First-principles data

| compound | method | remark | result |
|---|---|---|---|
| Ni3Ge(110)/Ru(10-11), lattice match 2 | r2SCAN+rVV10 | - | work of separation 5.15 J/m²; shortest distance across 2.39 Å; contact potential -0.244 eV |
| CuAu3(100)/MnSe(100) | r2SCAN+rVV10 | this method failed a lab check: work of separation | work of separation 1.33 J/m² |
| NbGe2(0001)/PdCu3(100), lattice match 3 | r2SCAN+rVV10 | - | work of separation 3.50 J/m²; shortest distance across 2.44 Å; contact potential -0.406 eV |
| BaWO4(101)/Bi2Se3(0001), lattice match 2 | r2SCAN+rVV10 | - | work of separation 0.271 J/m²; shortest distance across 3.12 Å; interface dipole -0.463 eV |